First-principles data

We ran ωB97X-D3(BJ) on gaseous SiF3(OCH2CF3)⁺ (doublet, cation of: trifluoro(2,2,2-trifluoroethoxy)silane) and found that its Si partial atomic charge (Hirshfeld) is 0.75 e, its Hirshfeld charge q per single-atom F ligand on the central Si is -0.14 e, its Hirshfeld charge on the 2,2,2-trifluoroethoxo ligand is 0.66 e, its unpaired spin population on silicon from Hirshfeld analysis is 0.01, its Hirshfeld spin population on each terminal F atom bonded to the central Si is 0 and its Hirshfeld spin population on the 2,2,2-trifluoroethoxo ligand is 0.98. We ran PBEsol + harmonic transition-state theory on rescaled r2SCAN geometries and vibrations on C_i diffusion in RhAl (space group Pm-3m, no. 221) (p(CH4) = p(H2) = 1 bar, assuming a dilute solution and no compound formation) (remark: not checked against measurements) and found that its log₁₀ of the permeability Φ (atoms m⁻¹ s⁻¹) at 100 °C is -48.1, its log₁₀ of the permeability Φ (atoms m⁻¹ s⁻¹) at 400 °C is -14.3 and its log₁₀ of the permeability Φ (atoms m⁻¹ s⁻¹) at 800 °C is 1.7.